formula, space group, theory, magnetic moment per atom [μ_B/atom]
tetragonal Li8 P4 Ti1, P42mc, DFT (r2SCAN), 0.00